With PBEsol on HSE06 geometries, we obtain for interstitial Nb in diamond cubic Si in Fd-3m (charge +1, spin 1, about C3v symmetry, nucleus: Si with 4 Si at 2.33 to 2.44 Å and 1 Nb at 2.49 Å, 2.49 Å from the atom with the most spin, mean of 3 alike) (remark: sensitive to the k-mesh; the isotropic part lacks core polarization) a Si-29 contact hyperfine constant of -2.99 MHz and an anisotropic HF interaction constant b for ²⁹Si (defined by A∥ = a + 2b) of 0.74 MHz.